Calculated properties

Calculations on Ni1 Pt1 Zr4 (P4/mmm) with r2SCAN meta-GGA yield a density of states within about 0.4 eV of the Fermi level of 0.713 states/eV per atom and a highest zone-centre vibration of the computed cell of 230.2 cm⁻¹.
With PET-OMAD-S (machine-learned potential), we obtain for Ag1 Al7 (P4/mmm) a lowest optical phonon at the zone centre (negative if imaginary) of 82.66 cm⁻¹.
Calculations on Na2 O6 S1 Si1 (R3) with r2SCAN meta-GGA yield a calculated smallest direct gap of 5.131 eV.
Calculations on LiGaSe2 (P-4m2) with r2SCAN meta-GGA yield an energy of formation of -1.0 eV per atom.
With r2SCAN+rVV10, we obtain for Al2 Ni1 Pt1 (Fm-3m) a density of states within about 0.2 eV of the Fermi level of 0.372 states/eV per atom and a mean Fermi velocity of 8.248 10⁵ m/s.
Calculations on Li1 N3 (C2/m) with DFT-LDA yield a calculated band gap of 3.6 eV.
Calculations on MgIr2Ga (P4/mmm) (-1.5% biaxial strain in the (100) plane) with HSE06 hybrid DFT yield a calculated band gap of 0.0 eV.
Calculations on As1 Cd1 P1 Pb1 (I2₁2₁2₁) (on the lattice of CdSnPAs) with r2SCAN meta-GGA yield a mean distance to the nearest neighbour of 2.565 Å and a mean distance from the Pb site to its 4 nearest neighbours of 2.627 Å.
Calculations on Ti7Ge (Pm-3) with OFR2 yield a density of states within about 0.2 eV of the Fermi level of 1.553 states/eV per atom.
With r2SCAN meta-GGA, we obtain for Al1 B2 N3 (Cmc2₁) (+1% biaxial strain in the (001) plane) a calculated smallest direct gap of 5.064 eV.
With SevenNet-0 (machine-learned potential), we obtain for Sb1 Sc1 Se1 (P4/nmm) an energy of formation of -1.1 eV per atom.
Calculations on Ag2 Sr1 Te2 (P-3m1) with DFT-LDA yield an energy of formation of -0.7 eV per atom.